Calculated properties

compound; system; method; remark; result
amorphous CaMgSi2O6; reaction Si-O + HF → Si-F + H-O of one molecule with one Si-O bond, at one 1.91 Å bond picked for a low product, with the attacked Si bonded to 5 O, and the leaving O to 2 Si and 1 Mg at angles of 93° and 138° to the bond; PBE0-D3(BJ) on r²SCAN+rVV10 geometries; a learned potential made the glass; calculated gamma-point energy gap of the simulation cell before exposure to the molecule 6.59 eV
amorphous In2O3; reaction In-O + H2 → In-H + H-O of one molecule with one In-O bond, at one 2.11 Å bond picked as typical, with the attacked In bonded to 5 O, and the leaving O to 4 In at angles of 99°, 117° and 126° to the bond; PBE0-D3(BJ) on r²SCAN+rVV10 geometries; a learned potential made the glass; "calculated gamma-point energy gap of the simulation cell before exposure to the molecule 2.84 eV; calculated reactant-state energy gap of the cell at the Gamma point (molecule alongside) 2.94 eV"
amorphous Zn₂SiO₄ network; reaction Si-O + NH3 → Si-NH2 + H-O of one molecule with one Si-O bond, one scissile bond of 1.65 Å chosen for a low-energy product, 4 O around the attacked Si, 1 Si and 2 Zn around the leaving O at 119° and 123° to the scissile bond; PBE0-D3(BJ) on r²SCAN+rVV10 geometries; a learned potential made the glass; "calculated gamma-point energy gap of the simulation cell before exposure to the molecule 4.85 eV; calculated reactant-state energy gap of the cell at the Gamma point (molecule alongside) 4.74 eV; calculated band gap Eg at Γ for the transition structure 4.58 eV; calculated cell bandgap at the Γ point after the reaction 4.72 eV"
amorphous Y₂O₃ network; reaction Y-O + HCl → Y-Cl + H-O of one molecule with one Y-O bond, one scissile bond of 2.19 Å selected for a low-lying transition state, with 6 O around the target Y and 3 Y around the leaving O, whose other bonds are at 113° and 124° to it; r²SCAN+rVV10; "a learned potential made the glass; the molecule falls apart with no barrier; the attacked bond doesn't fully break"; calculated cell bandgap at the Γ point after the reaction 4.16 eV
amorphous SnO₂ network; reaction Sn-O + NH3 → Sn-NH2 + H-O of one molecule with one Sn-O bond, one scissile bond of 2.01 Å selected for a low-lying transition state, with 6 O around the target Sn and 3 Sn around the leaving O, whose other bonds are at 132° and 138° to it; PBE0-D3(BJ) on r²SCAN+rVV10 geometries; a learned potential made the glass; "calculated gamma-point energy gap of the simulation cell before exposure to the molecule 3.08 eV; calculated reactant-state energy gap of the cell at the Gamma point (molecule alongside) 3.24 eV"
phosphorus-doped oxide (PSG) with 1 P per 8 Si (Si₃₂P₄O₇₄ cell); reaction P-O + H2S → P-SH + H-O of one molecule with one P-O bond, P–O scission at a site chosen as representative, 1.55 Å bond, target P bound to 4 O, leaving-group O shared by 1 P and 1 Si with a bridging angle of 152°; PBE0-D3(BJ) on r²SCAN+rVV10 geometries; "the glass is a bond-switching model; the highest of 2 saddles; a higher saddle may lie on the way"; calculated band gap Eg at Γ for the transition structure 7.09 eV
porous OSG low-k dielectric (SiCOH) with Si:CH3 = 3:2 (represented by Si₂₇C₁₈O₄₅H₅₄); reaction Si-CH3 + H2S → Si-SH + CH4 of one molecule with one Si-CH3 bond, at one 1.84 Å bond picked as typical, with the attacked Si bonded to O at 1.62, O at 1.62, O at 1.64 and C at 1.84 Å, and the leaving C to H at 1.09, H at 1.09, H at 1.09 and Si at 1.84 Å at angles of 111°, 111° and 111° to the bond; r²SCAN+rVV10; the glass is a bond-switching model; "calculated gamma-point energy gap of the simulation cell before exposure to the molecule 6.24 eV; calculated reactant-state energy gap of the cell at the Gamma point (molecule alongside) 5.03 eV; calculated band gap Eg at Γ for the transition structure 4.44 eV; calculated cell bandgap at the Γ point after the reaction 5.22 eV"
amorphous TiO2; reaction Ti-O + CH3OH → Ti-OCH3 + H-O of one molecule with one Ti-O bond, at one 1.84 Å bond picked for a low transition state, with the attacked Ti bonded to 6 O, and the leaving O to 2 Ti at an angle of 101° to the bond; PBE0-D3(BJ) on r²SCAN+rVV10 geometries; a learned potential made the glass; "calculated gamma-point energy gap of the simulation cell before exposure to the molecule 4.97 eV; calculated reactant-state energy gap of the cell at the Gamma point (molecule alongside) 4.95 eV; calculated band gap Eg at Γ for the transition structure 4.99 eV; calculated cell bandgap at the Γ point after the reaction 5.00 eV"
Si₂₈B₆P₄O₇₅ glass (a borophosphosilicate with Si, B and P in the atomic proportions 14:3:2); reaction P=O + HCl → P(Cl)-OH of one molecule with one P=O bond, at one 1.46 Å bond picked as typical, with the attacked P bonded to 4 O, and the double bond's O to 1 P; r²SCAN+rVV10; "the glass is a bond-switching model; the molecule splits at another bond first"; calculated cell bandgap at the Γ point after the reaction 5.62 eV
amorphous TiSi₂O₆ network; reaction Ti-O + NH3 → Ti-NH2 + H-O of one molecule with one Ti-O bond, one typical bond, r(Ti–O) = 1.79 Å, CN(attacked Ti) = 4 O, CN(leaving O) = 1 Si + 1 Ti, θ at O = 129° relative to the bond; PBE0-D3(BJ) on r²SCAN+rVV10 geometries; "a learned potential made the glass; the attacked bond doesn't fully break"; "calculated band gap Eg at Γ for the transition structure 4.98 eV; calculated cell bandgap at the Γ point after the reaction 5.64 eV"
amorphous GeSe₂ network; reaction Ge-Se + HCl → Ge-Cl + H-Se of one molecule with one Ge-Se bond, attack at the Ge of one GeSe4 unit, 2.36 Å bond taken as typical, leaving Se shared by 2 Ge with a bridging angle of 102°; PBE0-D3(BJ) on r²SCAN+rVV10 geometries; a learned potential made the glass; "calculated gamma-point energy gap of the simulation cell before exposure to the molecule 2.59 eV; calculated reactant-state energy gap of the cell at the Gamma point (molecule alongside) 2.52 eV; calculated band gap Eg at Γ for the transition structure 2.08 eV; calculated cell bandgap at the Γ point after the reaction 2.61 eV"
amorphous Al₃O₃N network; reaction Al-O + NH3 → Al-NH2 + H-O of one molecule with one Al-O bond, single representative site, d(Al–O) = 1.77 Å, attacked Al coordination: 3 O + 1 N, leaving O coordination: 3 Al, ∠Al–O–Al = 112° and 114° to the breaking bond; PBE0-D3(BJ) on r²SCAN+rVV10 geometries; "a learned potential made the glass; the attacked bond doesn't fully break; a higher saddle may lie on the way"; calculated band gap Eg at Γ for the transition structure 5.45 eV